DFT results

## PbGePAs in R3m
DFT (LDA) results
remark: without LO-TO splitting
ω_max(Γ): 413 cm^-1

## GeCSe4 in C2
SevenNet-l3i5 (machine-learned potential) results
remark: without LO-TO splitting
ω_max(Γ): 731 cm^-1

## CuInNF in P3m1
BLYP results
remark: without LO-TO splitting
ω_max(Γ): 504 cm^-1

## LiInO₂ in P4/nmm
DFT (LDA) results
remark: without LO-TO splitting
ω_max(Γ): 724 cm^-1

## Ga₂InBi₃ in P3̄m1
PET-OMat-S (machine-learned potential) results
remark: without LO-TO splitting
ω_max(Γ): 125 cm^-1

## HfWO₅ in I4mm
DFT (PBEsol) results
remark: without LO-TO splitting
ω_max(Γ): 1025 cm^-1

## GeSiN₂O in Cc
MACE-MPA-0 (machine-learned potential) results
remark: without LO-TO splitting
ω_max(Γ): 927 cm^-1

## Zn₂SSe in P3m1, -1.5% equibiaxial strain in (0001)
DFT (PBE) results
remark: without LO-TO splitting
ω_max(Γ): 290 cm^-1